Calculated properties

Q: What does HSE03 give for NaLaHfSnO6 [I-4] (remark: doubtful: it includes the strain energy of another functional's geometry)?
A: The energy relative to the composition-weighted average of NaLaHf$_{2}$O$_{6}$ and NaLaSn$_{2}$O$_{6}$ in their I-42m forms is -10.77 meV/atom.